We ran TM on the RuPtO4 (010) surface (P21/c) (film thickness 6.7 Å) and found that its work function is 6.1 eV.